Formula	System	Method	Remark	Result
clean (110) surface of InP	reaction As4(g) → As4* (adsorption of a growth species), lateral cell size 1.47 nm²	r2SCAN+rVV10	-	change in the cell's outward dipole (with the molecule adsorbed, from the slab before adsorption) 0.20 e Å
Si(110), with one F on each top Si atom	etch step (*Si)(*SiF)SiF2 + HCl(g) → (*Si)SiClF2 + *SiHF (HCl breaking the Si-Si chain bond; once the site has reacted with 1 F2), 1.25 nm² cell	r2SCAN+rVV10	-	change in the cell's outward dipole (at the transition state, from the surface before the step) -0.09 e Å; Hirshfeld charge of the reacting Cl atom (at the transition state) -0.07 e; Hirshfeld charge of the reacting H atom (at the transition state) -0.01 e; change in the cell's outward dipole (with the products adsorbed, from the surface before the step) 0.10 e Å
Si0.5Ge0.5(100)-(2×1), with one H on each dimer atom	etch step F2(g) → F (on a further Si) + F (on the site's own Ge), with the surface's Si-Ge and Ge-Si parted, and Si-Ge formed (the first reaction of F2 near the Ge-Ge back bond of (*Ge)(*Si)(*SiH)GeH), at a site with one Ge that starts bonded to H at 1.54, Si at 2.40, Si at 2.46 and Ge at 2.44 Å, 1.22 nm² cell	r2SCAN+rVV10	one random arrangement of the alloy	change in the cell's outward dipole (with the products adsorbed, from the surface before the step) -0.29 e Å
amorphous SiO₂ with a surface concentration of 1.4 free –OH sites/nm²	etch step (*O)2Si(OH)2 + H2O(g) + H2O(g) → (*O)Si(OH)3 + *OH + H2O(g) (H2O breaking the Si-O back bond, with a second H2O as the proton's relay; once the site has reacted with 1 H2O), at the Si atom initially coordinated to four O atoms at 1.61, 1.63, 1.63 and 1.64 Å, breaking the 1.61 Å bond, 1.45 nm² supercell	r2SCAN+rVV10	one patch of a glass that a learned potential made; one site of one small amorphous model; the surface is metastable, as it has a lower form	change in the cell's outward dipole (after the step, with any gaseous product gone, from the surface before the step) -0.34 e Å
β-Si3N4(0001) with 6.0 NH2 and 6.0 NH per nm²	etch step (*N)2SiF2 + SF4(g) → (*N)SiF3 + *N(SF3) (SF4 breaking the Si-N back bond; once the site has reacted with 1 HF; the site also has a dative bond to *NH2), 1.50 nm² cell	r2SCAN+rVV10	-	change in the cell's outward dipole (after the step, with any gaseous product gone, from the surface before the step) -0.65 e Å
bixbyite In₂O₃(111), hydroxylated, bridging OH at 3.4 per nm²	etch step *In + *OH + HF(g) + NH3(g) → *In-F + H2O(g) + NH3(g) (HF turning OH into H2O, with NH3 as the proton's relay), 1.78 nm² slab model	r2SCAN+rVV10	-	change in the cell's outward dipole (after the step, with any gaseous product gone, from the surface before the step) -0.11 e Å
pristine amorphous Al₂O₃	etch step CF4(g) → CF3 (on 1 Al and 1 O) + F (on 1 Al) (CF4 breaking its C-F bond), 1.11 nm² slab model	r2SCAN+rVV10	one patch of a glass that a learned potential made	change in the cell's outward dipole (with the products adsorbed, from the surface before the step) -0.16 e Å
Ge(111) with a monolayer of H (one on each outermost Ge atom)	etch step (*Ge)SiH2(OH) + HF(g) + H2O(g) → *GeH + H2O(g) + SiH2F(OH)(g) (HF breaking the last Si-Ge back bond, with H2O as the proton's relay), 1.25 nm² slab model	r2SCAN+rVV10	-	change in the cell's outward dipole (after the step, with any gaseous product gone, from the surface before the step) 0.11 e Å